LDA predicts that an atomically thin sheet of ZrSSe in R3m (1-layer) (remark: doubtful) has an electron affinity (EA) of 5.88 eV.

HSE06@PBE gives an atomically thin sheet of hexagonal GaTe in P6_3/mmc (N = 2 layers) an electron affinity (EA) of 3.85 eV.

PBE+D3(BJ) gives the (11-20) face of ordered In0.2Al0.8P0.6As0.4 in R3m (8.0 Å thick) an electron affinity (EA) of 4.01 eV.

r2SCAN predicts that the (11-20) surface of LuGaO3 in R3c (5.4 Å film) has an electron affinity (EA) of 3.35 eV.

PBEsol predicts that the (0 1 0) face of AlGa2PAs2 in Cm (7.9 Å thick) has an electron affinity (EA) of 4.21 eV.

PBEsol gives the (100) surface of Ga3PAs2 in Imm2 (5.9 Å film) an electron affinity (EA) of 4.94 eV.

r2SCAN+rVV10 gives an atomically thin sheet of PtSnS2Se2 in P2/m (1-layer) an electron affinity (EA) of 4.84 eV.

r2SCAN predicts that the (0 0 1) face of Ge (d_slab = 8.6 Å, hydrogen termination) has an electron affinity (EA) of 3.33 eV.

vdW-DF-C09 predicts that a (001) thin film of RbBr (roughly 10 Å in thickness, outermost Rb sites occupied by Cs) has an electron affinity (EA) of 0.37 eV.

PBE0@PBE predicts that the (0 0 1) face of rock-salt ZnO in Fm-3m (6.4 Å thick) has an electron affinity (EA) of 3.64 eV. Experimentally, ZnO (P63mc) has an electron affinity of 4.5 eV.

LDA predicts that an atomically thin sheet of ordered Mo0.5W0.5S2 has an electron affinity (EA) of 4.19 eV.

LAK gives the (110) surface of Si2CGe in I-42d (3.5 Å film) an electron affinity (EA) of 4.16 eV.

PBEsol predicts that a sheet of Al8Te4SeS3 (remark: doubtful) has an electron affinity (EA) of 3.90 eV.

PBEsol predicts that the (0 0 1) face of high-temperature clinoenstatite (MgSiO3) in C2/c (9.8 Å thick) has an electron affinity (EA) of 3.18 eV.

optB88-vdW predicts that the (11-20) face of SnCdAs2 in R-3m (4.0 Å thick) has an electron affinity (EA) of 4.08 eV. When SnCdAs2 (I-42d) is measured, the electron affinity is 4.9 eV.

PBE+D3(BJ) gives an atomically thin sheet of ordered Hf0.5Zr0.5Se2 in P2_1/m (1-layer) an electron affinity (EA) of 5.08 eV.

PBEsol gives the (11-20) face of ordered Ga0.5Al0.5As0.75Sb0.25 in R3m (4.1 Å thick) an electron affinity (EA) of 3.76 eV.

HSE06@PBE predicts that the (11-20) face of ordered Mg0.5Zn0.5O in R3m (6.5 Å thick) has an electron affinity (EA) of 3.36 eV.

PBE gives the (11-20) face of Cd2BeMg2Te5 in R3m (4.5 Å thick) an electron affinity (EA) of 3.29 eV.

PBE+D3(BJ) predicts that the (110) surface of MgO in Fm-3m (22.5 Å film) has an electron affinity (EA) of 2.54 eV. In experiments on MgO (Fm-3m), the electron affinity is 1.2 eV.

PBE0 gives the (11-20) surface of ScCdInO4 in R3m (8.5 Å film) an electron affinity (EA) of 2.82 eV.

r2SCAN gives the (101) surface of RbInTe2 in I4/mcm (5.6 Å film) an electron affinity (EA) of 2.45 eV.

PBE gives the (11-20) face of ZnSiN2 in R3m (4.6 Å thick) an electron affinity (EA) of 4.53 eV.

r2SCAN predicts that the (1 1 0) face of argutite (GeO2) (9.5 Å thick) has an electron affinity (EA) of 6.35 eV.